| Crystal | Space group | System | Method | Result |
|---|---|---|---|---|
| CaSe2 | C2/c, #15 | - | HSE06 hybrid DFT | theoretical smallest direct gap 1.381 eV |
| NaCaLuH6 | P-6, #174 | biaxial ε∥ = -1.5%, (0001) plane | r2SCAN meta-GGA | static dielectric constant 11.1 |